First-principles data

Task: estimate the r2SCAN+U result for cubic CaMn3O4 in Pm-3m.
Answer: volume 12 Å3/atom